Calculated properties

bare Rh(111), In atom (in C2H6In; bonded to 2 C, and to 3 Rh of the surface) of the adsorbed product of the step InMe3 → InMe2* + Me*, coverage 1.01 per nm² by RPBE ΔSCF on r²SCAN+rVV10 geometries (remark: its lab check passed, but had no case like this; its calibration, in a metal, may not carry over; the product may have lower forms) -> core-level In 3d5/2 binding energy (from the Fermi level, calibrated to one measured line) 443.36 eV
hydroxylated wurtzite ZnO(0001) (5.6 bridging OH/nm²), In atom (in C2H6In; bonded to 2 C, and to 2 O of the surface) of the adsorbed product of the step O-H* + InMe3 → O-InMe2* + CH4, at a coverage of 0.92/nm² by HSE06 ΔSCF on r²SCAN+rVV10 geometries (remark: its lab check passed, but had no case like this; the slab has an unscreened polarization field; the slab's own field lowers the top's lines by roughly 0.2 eV against the substrate's; its calibration, in a metal, may not carry over; the product may have lower forms) -> core-level In 3d5/2 binding energy (from the vacuum level of the adsorbate-free surface, calibrated to one measured line) 447.36 eV
clean Co(0001), In atom (in CH3In; bonded to C, and to 3 Co of the surface) of reacted InMe3 (split into CH3In (on Co) and 2 × CH3 (on Co)), at a coverage of 1.19/nm² by PBEsol ΔSCF on r²SCAN+rVV10 geometries (remark: its lab check passed, but had no case like this; its calibration, in a metal, may not carry over; other products may be lower) -> core-level In 3d5/2 binding energy (from the Fermi level, calibrated to one measured line) 443.97 eV
bixbyite-phase In₂O₃(111) after hydroxylation, with 3.4 OH/nm² in bridging positions by r²SCAN ΔSCF on r²SCAN+rVV10 geometries (remark: its calibration, in a metal, may not carry over) -> core-level In 3d5/2 binding energy (interior line, about 4 Å deep, from the vacuum level, calibrated to one measured line) 448.24 eV
Ru(0001) surface with a 1/4 ML p(2×2) oxygen adlayer in hcp hollow sites, In atom (in CH3In; bonded to C, and to 3 Ru of the surface) of reacted InMe3 (split into CH3In (on Ru) and 2 × CH3 (on Ru)), at a coverage of 0.99/nm² by RPBE ΔSCF on r²SCAN+rVV10 geometries (remark: its lab check passed, but had no case like this; its calibration, in a metal, may not carry over; other products may be lower) -> core-level In 3d5/2 binding energy (from the Fermi level, calibrated to one measured line) 444.02 eV
(0001)-oriented β-Si₃N₄ with surface concentrations of 6.0 × 10¹⁴ NH₂/cm² and 6.0 × 10¹⁴ NH/cm², In atom (bonded to 3 Cl, and to N of the surface) of intact adsorbed InCl3, at a coverage of 0.67/nm² by HSE06 ΔSCF on r²SCAN+rVV10 geometries (remark: its lab check passed, but had no case like this; its calibration, in a metal, may not carry over) -> core-level In 3d5/2 binding energy (from the vacuum level of the adsorbate-free surface, calibrated to one measured line) 449.76 eV
bare Cu(111), In atom (in ClIn; bonded to Cl, and to 3 Cu of the surface) of reacted InCl3 (split into ClIn (on Cu) and 2 × Cl (on Cu)), coverage 1.14 per nm² by RPBE ΔSCF on r²SCAN+rVV10 geometries (remark: its lab check passed, but had no case like this; its calibration, in a metal, may not carry over; other products may be lower) -> core-level In 3d5/2 binding energy (from the Fermi level, calibrated to one measured line) 444.32 eV
amorphous InGaZnO₄ surface at a coverage of 6.9 OH per nm², surface In atom (bonded to 4 O, and to C of the adsorbate; 1.4 Å below the adsorbate-free surface's top heavy atom) beside reacted CO (turned into CHO2 (with OH from the slab, on In and Zn)), at a coverage of 0.86/nm² by HSE06 ΔSCF on r²SCAN+rVV10 geometries (remark: its lab check passed, but had no case like this; one small patch, and a learned potential made the glass; the surface is metastable, as it has a lower form; its calibration, in a metal, may not carry over; other products may be lower) -> core-level In 3d5/2 binding energy (from the vacuum level of the adsorbate-free surface, calibrated to one measured line) 449.73 eV
clean NiAl(110), In atom (bonded to 3 Cl, and to Ni of the surface) of intact adsorbed InCl3, at a coverage of 1.08/nm² by r²SCAN ΔSCF on r²SCAN+rVV10 geometries (remark: its lab check passed, but had no case like this; its calibration, in a metal, may not carry over) -> core-level In 3d5/2 binding energy (from the Fermi level, calibrated to one measured line) 444.47 eV
amorphous SiO2 with 4.1 OH per nm², In atom (bonded to 3 C, and to O of the surface) of intact adsorbed InMe3, coverage 0.69 per nm² by r²SCAN ΔSCF on r²SCAN+rVV10 geometries (remark: its lab check passed, but had no case like this; one small patch, and a learned potential made the glass; the surface is metastable, as it has a lower form; its calibration, in a metal, may not carry over) -> core-level In 3d5/2 binding energy (from the vacuum level of the adsorbate-free surface, calibrated to one measured line) 449.68 eV
bare cubic TaN(100), distorted, In atom (in CH3In; bonded to C, and to Ta of the surface) of reacted InMe3 (split into CH3In (on Ta) and 2 × CH3 (on Ta)), coverage 0.65 per nm² by PBEsol ΔSCF on r²SCAN+rVV10 geometries (remark: its lab check passed, but had no case like this; the thin slab distorts; the surface is metastable, as it has a lower form; the slab is probably too thin, so it may be 0.4 eV off; its calibration, in a metal, may not carry over; other products may be lower) -> core-level In 3d5/2 binding energy (from the Fermi level, calibrated to one measured line) 445.00 eV
bare GaN(10-10), In atom (in CH3In; bonded to C, and to N and Ga of the surface) of reacted InMe3 (split into CH3In (on Ga and N), CH3 (on N) and CH3 (on Ga)), coverage 1.01 per nm² by PBEsol ΔSCF on r²SCAN+rVV10 geometries (remark: its lab check passed, but had no case like this; its calibration, in a metal, may not carry over; other products may be lower) -> core-level In 3d5/2 binding energy (from the vacuum level of the adsorbate-free surface, calibrated to one measured line) 449.88 eV
clean InP(110), surface In atom (bonded to 3 P, and to O of the adsorbate; 0.5 Å below the adsorbate-free surface's top heavy atom; one of 2 alike) beside the adsorbed product of the step MoO2Cl2 → MoO2Cl* + Cl*, at a coverage of 0.68/nm² by HSE06 ΔSCF on r²SCAN+rVV10 geometries (remark: its lab check passed, but had no case like this; its calibration, in a metal, may not carry over; the product may have lower forms) -> core-level In 3d5/2 binding energy (from the vacuum level of the adsorbate-free surface, calibrated to one measured line) 449.25 eV
gaseous indium trichloride (InCl3), In atom (bonded to 3 Cl), gas phase, single molecule by r²SCAN ΔSCF on r²SCAN+rVV10 geometries (remark: its lab check passed, but lacked some of these elements; its calibration, in a metal, may not carry over) -> core-level In 3d5/2 binding energy (from the vacuum level, calibrated to one measured line) 453.29 eV
unpassivated silicon (100) in the p(2×2) tilted-dimer structure, In atom (bonded to 3 C, and to Si of the surface) of intact adsorbed InMe3, at a coverage of 0.85/nm² by r²SCAN ΔSCF on r²SCAN+rVV10 geometries (remark: its lab check passed, but had no case like this; its calibration, in a metal, may not carry over; at best metastable, as a reacted form is lower) -> core-level In 3d5/2 binding energy (from the vacuum level of the adsorbate-free surface, calibrated to one measured line) 447.73 eV